DFT (r2SCAN) gives Ba2TiMnO6 [Fm-3m] (remark: not the ground state; doubtful) an electron effective mass of 0.43 m_0.
r²SCAN+D3(BJ) gives Ca2GeI6 [R-3m] an electron effective mass of 0.38 m_0.
DFT (r2SCAN) predicts that Na2CdSiSe2Te2 [C2] has an electron effective mass of 0.19 m_0.
TM predicts that HgAsOSe [C2] has an electron effective mass of 0.65 m_0.